Q: What does DFT-PBEsol give for neutral boron at an interstitial site in Ti3SiCN (No. 164) (48-atom supercell)?
A: The density of states within about 0.4 eV of the Fermi level is 0.366 states/eV per atom.

Q: What does r2SCAN+SOC give for niobium incorporated on the scandium sublattice (next to 4 In and 8 Sc) in ordered Sc3In0.5Ga0.5 (No. 123) (1 of 24 replaced)?
A: The density of states within about 0.4 eV of the Fermi level is 1.286 states/eV per atom.

Task: estimate the HSE06+D3(BJ) result for a neutral selenium-site vacancy (site 2 of 5) in HfPt4Se10 (No. 164) (45-atom supercell).
Answer: density of states within about 0.4 eV of the Fermi level 0.149 states/eV per atom

Q: What does optB88-vdW give for Pt2GeSi2 (No. 2)?
A: The density of states within about 0.4 eV of the Fermi level is 0.318 states/eV per atom.